We ran r2SCAN on La,Ce-codoped t-ZrO2 (P42/nmc) with 12.5% La and 6.25% Ce on the cation sublattice and 3.12% of O sites vacant for charge compensation (relaxed lattice parameters and positions (zero stress), one Zr26La4Ce2O62 SQS, no configurational averaging) (remark: not checked against measurements; the tetragonal cell is distorted, and is tetragonal only on average) and found that its shortest edge of the pseudocubic cell is 5.195 Å, its middle edge of the pseudocubic cell is 5.225 Å and its longest edge of the pseudocubic cell is 5.249 Å.

When aluminum-doped o-HfO2 (Pbcn), dopant content 6.25% of cation sites, compensating oxygen-vacancy content 1.56% of oxygen sites (relaxed lattice parameters and positions (zero stress), one Hf30Al2O63 SQS, no configurational averaging) is calculated with PBEsol (remark: not checked against measurements), the shortest edge of the pseudocubic cell is 4.894 Å, the middle edge of the pseudocubic cell is 5.170 Å and the longest edge of the pseudocubic cell is 5.663 Å.

When P21/c HfO2 doped with 6.25% Si on cation sites, the dopants filling adjacent cation planes in turn perpendicular to the b axis of the polar phase (supercell of Hf30Si2O64, σij = 0 for all components) is calculated with r²SCAN+rVV10 (remark: not checked against measurements), the shortest edge of the pseudocubic cell is 5.079 Å, the middle edge of the pseudocubic cell is 5.104 Å and the longest edge of the pseudocubic cell is 5.320 Å.

When tetragonal (P42/nmc) ZrO2 with Lu on 12.5% of the cation sites and compensating vacancies on 3.12% of the O sites (stress-free, one quasi-random Zr28Lu4O62 cell) is calculated with LDA (remark: not checked against measurements), the shortest edge of the pseudocubic cell is 5.051 Å, the middle edge of the pseudocubic cell is 5.058 Å and the longest edge of the pseudocubic cell is 5.076 Å.

When antipolar Pbca-Hf0.5Zr0.5O2 with 6.25% of the host cations replaced by titanium (Hf15Zr15Ti2O64 SQS supercell, one configuration, matched to the polar phase's (001) plane at +1% biaxial strain, own lowest-energy orientation) is calculated with r²SCAN+rVV10 (remark: not checked against measurements), the shortest edge of the pseudocubic cell is 4.954 Å, the middle edge of the pseudocubic cell is 5.069 Å and the longest edge of the pseudocubic cell is 5.295 Å.

When tetragonal HfO2:Ce (P42/nmc, Ce at 12.5% of cations) (Hf28Ce4O64 SQS supercell, one configuration, matched to the polar phase's (111) plane at -2% biaxial strain, own lowest-energy orientation) is calculated with LDA (remark: not checked against measurements; the tetragonal cell is distorted, and is tetragonal only on average), the shortest edge of the pseudocubic cell is 5.063 Å, the middle edge of the pseudocubic cell is 5.074 Å and the longest edge of the pseudocubic cell is 5.166 Å.

When charge-compensated Nb-doped monoclinic ZrO2 (P21/c) with Nb on 12.5% of the metal sites and metal vacancies on 3.12% of the metal sites (relaxed lattice parameters and positions (zero stress), one Zr27Nb4O64 SQS, no configurational averaging) is calculated with HSE06 (remark: not checked against measurements), the shortest edge of the pseudocubic cell is 5.130 Å, the middle edge of the pseudocubic cell is 5.185 Å and the longest edge of the pseudocubic cell is 5.300 Å.

We ran PBEsol on antipolar Pbca-Hf0.5Zr0.5O2 with 12.5% of the host cations replaced by carbon (relaxed lattice parameters and positions (zero stress), one Hf14Zr14C4O64 SQS, no configurational averaging) (remark: not checked against measurements) and found that its shortest edge of the pseudocubic cell is 5.018 Å, its middle edge of the pseudocubic cell is 5.094 Å and its longest edge of the pseudocubic cell is 5.240 Å.

We ran r²SCAN+rVV10 on barium-doped tetragonal ZrO2 (space group P42/nmc) with Ba on 6.25% of its cation sites and compensating vacancies on 3.12% of its O sites (Zr30Ba2O62 SQS supercell, one configuration, matched to the polar phase's (111) plane at -2% biaxial strain, own lowest-energy orientation) (remark: not checked against measurements; the tetragonal cell is distorted, and is tetragonal only on average) and found that its shortest edge of the pseudocubic cell is 5.101 Å, its middle edge of the pseudocubic cell is 5.148 Å and its longest edge of the pseudocubic cell is 5.200 Å.

When zinc-doped tetragonal ZrO2 (space group P42/nmc) with Zn on 3.12% of its cation sites and compensating vacancies on 1.56% of its O sites (Zr31ZnO63 SQS supercell, one configuration, matched to the polar phase's (111) plane at +2% biaxial strain, own lowest-energy orientation) is calculated with r2SCAN (remark: not checked against measurements; the tetragonal cell is distorted, and is tetragonal only on average), the shortest edge of the pseudocubic cell is 5.117 Å, the middle edge of the pseudocubic cell is 5.133 Å and the longest edge of the pseudocubic cell is 5.260 Å.

When Ti:HfO2 in the non-polar Pbcn phase, 18.8% Ti on cation sites (relaxed lattice parameters and positions (zero stress), one Hf26Ti6O64 SQS, no configurational averaging) is calculated with r2SCAN (remark: not checked against measurements), the shortest edge of the pseudocubic cell is 4.844 Å, the middle edge of the pseudocubic cell is 5.157 Å and the longest edge of the pseudocubic cell is 5.698 Å.

When m-phase HfO2 (P21/c), Si dopant at 6.25% of cation sites, non-charge-compensated O vacancies at 1.56% of O sites (relaxed lattice parameters and positions (zero stress), one Hf30Si2O63 SQS, no configurational averaging) is calculated with PBEsol (remark: not checked against measurements), the shortest edge of the pseudocubic cell is 5.094 Å, the middle edge of the pseudocubic cell is 5.100 Å and the longest edge of the pseudocubic cell is 5.307 Å.

When monoclinic (P21/c) ZrO2 with Dy on 18.8% of the cation sites and compensating vacancies on 4.69% of the O sites (stress-free, one quasi-random Zr26Dy6O61 cell) is calculated with r2SCAN (remark: not checked against measurements), the shortest edge of the pseudocubic cell is 5.224 Å, the middle edge of the pseudocubic cell is 5.250 Å and the longest edge of the pseudocubic cell is 5.366 Å.

We ran LDA on yttrium-doped tetragonal ZrO2 (space group P42/nmc) with Y on 12.5% of its cation sites and compensating vacancies on 3.12% of its O sites (Zr28Y4O62 SQS supercell, one configuration, matched to the polar phase's (111) plane at 0% biaxial strain, own lowest-energy orientation) (remark: not checked against measurements) and found that its shortest edge of the pseudocubic cell is 5.087 Å, its middle edge of the pseudocubic cell is 5.092 Å and its longest edge of the pseudocubic cell is 5.101 Å.

When indium-doped tetragonal HfO2 (space group P42/nmc) with In on 18.8% of its cation sites and compensating vacancies on 4.69% of its O sites (relaxed lattice parameters and positions (zero stress), one Hf26In6O61 SQS, no configurational averaging) is calculated with r2SCAN (remark: not checked against measurements; the tetragonal cell is distorted, and is tetragonal only on average), the shortest edge of the pseudocubic cell is 5.095 Å, the middle edge of the pseudocubic cell is 5.112 Å and the longest edge of the pseudocubic cell is 5.120 Å.

When Pca2₁ Hf0.5Zr0.5O2 with 6.25% La on cation sites, compensated by vacancies on 1.56% of O sites (Hf15Zr15La2O63 SQS supercell, one configuration, matched to the polar phase's (001) plane at +1% biaxial strain, own lowest-energy orientation) is calculated with r²SCAN+rVV10 (remark: not checked against measurements), the shortest edge of the pseudocubic cell is 5.045 Å, the middle edge of the pseudocubic cell is 5.117 Å and the longest edge of the pseudocubic cell is 5.334 Å.

We ran PBEsol on t-HfO2 (space group P42/nmc) with 12.5% V on the cation sublattice and 3.12% compensating cation vacancies per cation site (relaxed lattice parameters and positions (zero stress), one Hf27V4O64 SQS, no configurational averaging) (remark: not checked against measurements; the tetragonal cell is distorted, and is tetragonal only on average) and found that its shortest edge of the pseudocubic cell is 5.028 Å, its middle edge of the pseudocubic cell is 5.036 Å and its longest edge of the pseudocubic cell is 5.225 Å.

When tetragonal (P42/nmc) HfO2 with Sc on 12.5% of the cation sites and compensating vacancies on 3.12% of the O sites (stress-free, one quasi-random Hf28Sc4O62 cell) is calculated with r²SCAN+rVV10 (remark: not checked against measurements; the tetragonal cell is distorted, and is tetragonal only on average), the shortest edge of the pseudocubic cell is 5.058 Å, the middle edge of the pseudocubic cell is 5.058 Å and the longest edge of the pseudocubic cell is 5.125 Å.

When monoclinic (P21/c) HfO2 with Ba on 6.25% of the cation sites and compensating vacancies on 3.12% of the O sites (stress-free, one quasi-random Hf30Ba2O62 cell) is calculated with r2SCAN (remark: not checked against measurements), the shortest edge of the pseudocubic cell is 5.147 Å, the middle edge of the pseudocubic cell is 5.157 Å and the longest edge of the pseudocubic cell is 5.385 Å.

We ran r2SCAN on Hf0.5Zr0.5O2 with the monoclinic P21/c structure and dual cation substitution by Y (6.25%) and Ta (6.25%) (Hf14Zr14Y2Ta2O64 SQS supercell, one configuration, matched to the polar phase's (001) plane at +2% biaxial strain, own lowest-energy orientation) (remark: not checked against measurements) and found that its shortest edge of the pseudocubic cell is 5.155 Å, its middle edge of the pseudocubic cell is 5.162 Å and its longest edge of the pseudocubic cell is 5.378 Å.

We ran LDA on orthorhombic antipolar ZrO2 (space group No. 61, Pbca) containing gadolinium on 6.25% and niobium on 6.25% of its cation sites (relaxed lattice parameters and positions (zero stress), one Zr28Gd2Nb2O64 SQS, no configurational averaging) (remark: not checked against measurements) and found that its shortest edge of the pseudocubic cell is 5.000 Å, its middle edge of the pseudocubic cell is 5.043 Å and its longest edge of the pseudocubic cell is 5.216 Å.

We ran PBEsol on La,Ge-codoped t-Hf0.5Zr0.5O2 (P42/nmc) with 6.25% La and 3.12% Ge on the cation sublattice and 1.56% of O sites vacant for charge compensation (relaxed lattice parameters and positions (zero stress), one Zr15Hf14La2GeO63 SQS, no configurational averaging) (remark: not checked against measurements) and found that its shortest edge of the pseudocubic cell is 5.099 Å, its middle edge of the pseudocubic cell is 5.102 Å and its longest edge of the pseudocubic cell is 5.172 Å.

When Pca2₁ HfO2 with 3.12% Ba on cation sites, compensated by vacancies on 1.56% of O sites (Hf31BaO63 SQS supercell, one configuration, matched to the polar phase's (111) plane at -3% biaxial strain, own lowest-energy orientation) is calculated with LDA (remark: not checked against measurements), the shortest edge of the pseudocubic cell is 4.926 Å, the middle edge of the pseudocubic cell is 4.966 Å and the longest edge of the pseudocubic cell is 5.136 Å.

We ran r²SCAN+rVV10 on ZrO2 with the monoclinic P21/c structure and dual cation substitution by Ca (3.12%) and Mo (3.12%) (relaxed lattice parameters and positions (zero stress), one Zr30CaMoO64 SQS, no configurational averaging) (remark: not checked against measurements) and found that its shortest edge of the pseudocubic cell is 5.128 Å, its middle edge of the pseudocubic cell is 5.235 Å and its longest edge of the pseudocubic cell is 5.281 Å.